DFT results

HISS predicts that tetragonal MgZrN2 (space group No. 141) has a calculated energy gap of 2.17 eV. LDA (VWN) gives AlB2-type ZrB2 (space group P6/mmm) a DOS near EF (about ±0.4 eV) of 0.106 states/eV per atom. DFT-r2SCAN predicts that the (010) triclinic PdGaF6 surface (space group No. 2) (7.5 Å thick) has a mean distance to the closest neighbouring atom of 1.890 Å, a height difference between the highest and lowest nuclei in the film of 7.018 Å and a minimum interatomic distance of 1.749 Å. DFT-PBEsol predicts that the (11-20) rhombohedral Ta3C2 surface (space group No. 166) (9.4 Å thick) has a work function φ of 3.74 eV. DFT-r2SCAN gives Sb on the Fe site in cubic FeIr3 (space group No. 221) (on 1 of 8 sublattice sites) a DOS near EF (about ±0.4 eV) of 0.858 states/eV per atom, a DOS spin polarization near EF of 21.62 %, a total spin moment ms of the cell of 26.03 Bohr magnetons and a largest atomic spin magnetic moment of 3.299 Bohr magnetons. DFT (LDA) predicts that I substituting for S (site 2 of 3) in NaScP2S6 (space group Fdd2) (1 in 24) has a total spin moment ms of the cell of 1 Bohr magnetons and a largest atomic spin magnetic moment of 0.309 Bohr magnetons. DFT-HSE06 predicts that the (010) orthorhombic Cd2HgS3 surface (space group No. 36) (10.8 Å thick) has a mean distance to the closest neighbouring atom of 2.490 Å, a height difference between the highest and lowest nuclei in the film of 8.899 Å and a minimum interatomic distance of 2.405 Å. DFT-PBEsol gives the (110) surface of Ir8Cu (space group I4/mmm) (17.2 Å film) a DOS near EF (about ±0.2 eV) of 1.210 states/eV per atom. PET-OMat-S (machine-learned potential) gives a neutral N-site vacancy in tetragonal Ca2IrCuN (space group No. 123) (pure-element reservoirs, 30-atom supercell) a defect formation enthalpy ΔHf of 2.87 eV. DFT-HSE06 gives the (010) surface of Y2NiGe6 (space group Amm2) (4.0 Å film) a calculated energy gap of 0.00 eV. DFT-PBEsol gives orthorhombic SrCaCu4O6 (space group No. 25) an average volume per atom of 12.6 Å3/atom. DFT-r2SCAN gives Au on the Ni site (10-fold site) in orthorhombic CoNi3GeSi3 (space group No. 25) (on 1 of 12 sublattice sites) an a-axis length of 3.227 Å, a length of lattice vector b of 6.272 Å, a lattice parameter c of 4.722 Å, a doped-site bond distance d_avg, averaged over the 10 nearest neighbours of 2.579 Å and a ΔV_atom/V_atom of 2.734 %. r2SCAN+SOC gives Ge on the Al site in orthorhombic CaAl2Te4 (space group No. 66) (on 1 of 12 sublattice sites) (remark: doubtful: it includes the strain energy of another functional's geometry) a substitution energy E_sub of 1.82 eV. DFT-PBEsol predicts that the (10-10) trigonal Fe3Co2Pt surface (space group No. 164) (10.5 Å thick) has a work function φ of 4.48 eV. r2SCAN+rVV10 predicts that a 2D slab of monoclinic Sn4PtS3Se7 (space group No. 8) (2-layer) (remark: doubtful) has an ionisation energy of 6.29 eV. DFT-PBEsol gives a slab cut parallel to the (100) plane of CsBi2F7 (~7 Å thick, indexed on the ordered crystal's axes, outermost F replaced by Br) an electron affinity χ of 3.83 eV.